{"formula": "tetragonal CuPdV₂", "sg": "P4/mmm", "xc": "PET-OMat-S (machine-learned potential)", "G_Hill [GPa]": 69.31, "E_VRH [GPa]": 184.1, "C11 [GPa]": 227.4, "C12 [GPa]": 183.7, "C13 [GPa]": 132.5, "C33 [GPa]": 256.9}
{"formula": "tetragonal Ca₄CuO₅", "sg": "I4/m", "case": "keeping the Ca₄AgO₅ lattice", "xc": "DFT-LDA", "theoretical band gap [eV]": 0.00}
{"formula": "Föppl-structure LiO", "case": "(101̄0) plane strained biaxially by -3%", "xc": "HSE06 hybrid DFT", "m_e* [m0]": 0.90}
{"formula": "orthorhombic ordered W₀.₇₅Mo₀.₂₅O₃", "sg": "Pmmm", "case": "(010) plane strained biaxially by -0.8%", "xc": "DFT (PBEsol)", "remark": "doubtful", "m_e* [m0]": 0.22}
{"formula": "cubic As₄Zr₃", "sg": "I4̄3d", "xc": "r2SCAN meta-GGA", "V/N [Å³/atom]": 19.5}
{"formula": "HfTiIr4Zn2", "sg": "P4/mmm", "case": "P4/mmm order with 100% unlike pairs", "xc": "OFR2", "theoretical band gap [eV]": 0.00}
{"formula": "tetragonal AgCu₂Sc₂", "sg": "I4/mmm", "xc": "r2SCAN meta-GGA", "density of electronic states g(E) within roughly 0.2 eV on either side of the Fermi level [states/eV per atom]": 0.523, "G_Hill [GPa]": 38.41, "E_VRH [GPa]": 102.1, "C11 [GPa]": 136.6, "C12 [GPa]": 77.66, "C13 [GPa]": 85.95}
{"formula": "orthorhombic Br₃CsPb", "case": "-2.4% [010] uniaxial strain, lateral dimensions fixed", "xc": "rSCAN", "strong-absorption edge at α = 10 × 10⁴ cm⁻¹ [eV]": 4.167, "reflectance at 589 nm [%]": 12.87, "refractive index at 589 nm": 2.119, "extinction coefficient at 589 nm": 0.000, "refractive index at 193 nm": 1.296, "extinction coefficient at 193 nm": 1.480}
{"formula": "trigonal ordered In₀.₁₂₅Ga₀.₃₇₅Al₀.₅N", "sg": "P3m1", "case": "external pressure of 6 GPa", "xc": "DFT (PBEsol)", "m_e* [m0]": 0.32}
{"formula": "orthorhombic ordered Sn₀.₂₅Ge₀.₇₅Te", "sg": "Pmmm", "xc": "HSE06 hybrid DFT", "remark": "doubtful: it includes the strain energy of another functional's geometry", "E_f [eV/atom]": -0.07}
{"formula": "tetragonal Mg₄Se₅Y", "sg": "I4/mmm", "case": "keeping the Mg₄ScSe₅ lattice", "xc": "BLYP", "density of electronic states g(E) within roughly 0.2 eV on either side of the Fermi level [states/eV per atom]": 0.190}
{"formula": "orthorhombic Al₂Ca₂O₅", "sg": "Ima2", "case": "external pressure of 2 GPa", "xc": "SevenNet-0 (machine-learned potential)", "V/N [Å³/atom]": 11.5}